Compound	Case	Functional	Remark	Smallest bond length d(Ni–Si) [Å]	Longest Ni–Si bond length [Å]	Distance from surface Ni to the bonded B atom of the adsorbate [Å]
NiSi(010) (clean surface, Pnma indexing, b = shortest axis)	surface Ni atom (bonded to 5 Si, and to B of the adsorbate; 0.1 Å below the adsorbate-free surface's top heavy atom) beside intact adsorbed BH3, at a coverage of 0.89/nm²	r2SCAN+rVV10	the thin slab distorts; the surface is metastable, as it has a lower form	2.28	2.68	2.20